Computed values

SrNi₃O₆ (space group C2/m) | r2SCAN+U | density 4.90 g cm⁻³ | ΔE vs. competing phases 20 meV atom⁻¹
AgMnSbBr₆ (space group Pnn2) | r2SCAN+U | density 4.77 g cm⁻³ | ΔE vs. competing phases 42 meV atom⁻¹
Er₇Ni₂Te₂ (space group Imm2) | PBE | density 9.08 g cm⁻³ | ΔE vs. competing phases -11 meV atom⁻¹ | DOS at the Fermi level 0.79 per eV per atom
KPt₂S₃ (space group R3̄m) | r2SCAN+rVV10 | density 6.46 g cm⁻³ | ΔE vs. competing phases -33 meV atom⁻¹ | cohesive energy 4.51 eV per atom; vs experiment: KPt2S3 (phase not stated): density = 6.44 g/cm³ (288 K)